Simulation summary

Formula	Space group	Case	Theory	Remark	Result
Ca₄AsSbO	I4mm	-	HSE06	without LO-TO splitting	highest zone-center phonon 371 cm-1
Al₃GaN₄	Amm2	under uniaxial strain of -1% in the [100] direction	r2SCAN	-	lattice constant a 3.082 Å; lattice constant b 6.220 Å; lattice constant c 8.849 Å; density 4.046 g/cm³; mean distance to the nearest neighbour 1.891 Å; shortest distance from Ga to its first shell of neighbours 1.932 Å
HgCd₅S₄Te₂	P3m1	-	r2SCAN	-	lowest optical phonon at the zone centre (negative if imaginary) 18.95 cm⁻¹
Ga₂In₂TeSeS₂	Cm	-	LDA	-	formation energy -0.5 eV/atom
SnPb₄STe₄	R-3m	-	PBEsol	doubtful: the gap is so narrow that the bands may be inverted	electron effective mass 0.12 m_e
AlGa₂N₃	P3m1	under uniaxial strain of +1% in the [0001] direction	PET-MAD-S 1.6+D3(BJ) (machine-learned potential)	-	energy relative to the unstrained cell 1.317 meV/atom; uniaxial stress, positive in tension 3.916 GPa
Al₅Ga₂P₄As₃	R3m	-	r2SCAN	-	calculated band gap 1.5 eV
SnGaAlMgAs₄	I-4	under 1 GPa pressure	HSE06	without LO-TO splitting	highest zone-center phonon 344 cm-1
AlZnTi	P-6m2	fixed TiZnGa cell	r2SCAN	-	mean distance to the nearest neighbour 2.563 Å; mean distance from the Al site to its 3 nearest neighbours 2.425 Å
Mg2AlGa3O8	R-3m	+4.5% shear strain between [11-20] and [1-100]	N12-SX	-	calculated band gap 5.7 eV
Zn₂MgS₃	P3m1	+1% equibiaxial strain in (0001)	LDA	-	volume 20 Å³/atom
Al2Si2O7	C2/m	-	r²SCAN+D3(BJ)-ATM	doubtful	hole mass (harmonic mean over directions) 1.927 m_e
GaZn₂AgBa	Imm2	under 1 GPa pressure	HSEsol+SOC	-	density of states within about 0.2 eV of the Fermi level 0.353 states/eV per atom
BiInO₄	Cmmm	-0.75% equibiaxial strain in (001)	PBEsol	doubtful	lowest optical phonon at the zone centre (negative if imaginary) 45.75 cm⁻¹
TiPd2	I4/mmm	-3% uniaxial strain along [001]	PET-MAD-S 1.6 (machine-learned potential)	without LO-TO splitting	highest zone-center phonon 222 cm-1
NbCsF₆	R-3m	-	r2SCAN	-	density 3.686 g/cm³; mean distance to the nearest neighbour 2.076 Å; lattice constant a 5.758 Å; lattice constant c 15.99 Å; mean distance from the F site to its first shell of neighbours 1.904 Å
SnCu₂Te₃	Imm2	-	r2SCAN	-	longest distance from Te to its first shell of neighbours 2.865 Å
Cs₄Br₂IClF₄	Amm2	-	PBEsol	-	volume 30 Å³/atom
SnCdCu₂SeTe₃	Cm	under uniaxial strain of +3% in the [010] direction	AM05	-	density of states within about 0.2 eV of the Fermi level 0.046 states/eV per atom
Al₃Nb₄	P6/mmm	-	TM	-	formation energy -0.3 eV/atom
Sn₂Cd₂P₃Sb	C2	+4.5% equibiaxial strain in (010)	PET-OMat-S (machine-learned potential)	-	energy relative to the unstrained cell 22.24 meV/atom; mean in-plane stress, positive in tension 2.611 GPa
InAgGeO₄	I-4	-	PBEsol	-	calculated band gap 0.4 eV
BiAgFr₂Br₆	Fm-3m	-	r²SCAN+D3(BJ)-ATM	-	mean electronic relative permittivity 4.607; long-wavelength refractive index (mean over directions) 2.147; birefringence (extraordinary less ordinary index) 0.000
L12 AlCu3	Pm-3m	at 3 GPa	r2SCAN	-	density of states within about 0.2 eV of the Fermi level 0.285 states/eV per atom; mean Fermi velocity 11.22 10⁵ m/s